* amorphous indium gallium zinc oxide with an atomic ratio of In:Ga:Zn = 3:1:2, Zn atom (bonded to 4 O at 1.91 to 2.21 Å), defect-free quenched configuration #1: LAK on r2SCAN geometries (remark: such values missed their lab check; a learned potential made the glass) ⁶⁷Zn C_Q -18.0 MHz
* aqueous ScF2(H2O)-OSc(OH)2(H2O) + F⁻ reaction (Sc–O cleavage, Sc2O3 cluster model), with 3 extra explicit water molecules and 1 M etchant, route where the new group first attaches to the metal: PBE0-D3(BJ)/SMD//B3LYP-D4 (remark: this method missed its lab check; includes the metal's uptake of water; the metal may hold too few waters; forms with a further bridge, which can be much lower, were left out) ΔG_RC relative to isolated reactants (T = 25 °C) -41.7 kJ mol⁻¹, ΔG of TS1 for Sc-F bond formation at 25 °C with respect to the separate reactants -15.9 kJ mol⁻¹, ΔG of the intermediate vs. separated reactants (bond intact, new ligand other than H2O on the metal, 25 °C) -77.2 kJ mol⁻¹, Gibbs free energy change ΔG on going from the separated reactants to the second TS (Sc–O scission) at 25 °C -31.0 kJ mol⁻¹, ΔG(separated reactants → product complex) at 25 °C -51.8 kJ mol⁻¹
* monoclinic ZrO2 (P21/c), Ru on Zr's site, in its lowest form at each charge: DD-r2SCAN (remark: the supercell may bias an open shell's anisotropy; not checked against measurements) lowest principal value of the force dipole tensor at defect charge q = -1, Fermi level at the top of the valence band (positive when it dilates the crystal) -6.7 eV, elastic dipole tensor, middle principal component, q = -1, E_F at VBM, positive if the defect expands the lattice -0.3 eV, largest principal value of the elastic dipole tensor in charge state -1 with the Fermi level at the VBM (positive for lattice expansion) 3.6 eV
* reaction Al(acac)* → Al* + acac* on Al-terminated θ-CuAl2(001) precovered with 10.9 O per nm², 1.46 nm² cell, acac: acetylacetonate: optB88-vdW//rev-vdW-DF2 (remark: the same calculation in rev-vdW-DF2 missed its lab check on clean surfaces' barriers; the surface itself rearranges; the layer rearranges into a lower form than its reference; the layer has a lower arrangement that the search missed; the saddle has no imaginary mode on a rigid slab; counts from the reactant's rearranged layer; the top may be too high, as its layer is in a higher form than the reactant's; may include a further rebuilding of the surface; the barrier may be too low, as DFT didn't follow the whole path) reaction barrier measured from the adsorbed reactant 2.13 eV